First-principles data

According to PBEsol, quasi-harmonic to first order, Tm2Cd6Zn (C2/m) has a direction-averaged linear CTE at room temperature from PBEsol of 19.4 10⁻⁶/K, a thermodynamic Gruneisen parameter γth from PBEsol at room temperature of 2.13 and a PBEsol thermal pressure coefficient at room temperature of 4.18 MPa/K.

According to r²SCAN, LiIr2O6 (R3) has an energy relative to competing phases of 77 meV atom⁻¹ and a total DOS at the Fermi energy of 0.50 per eV per atom.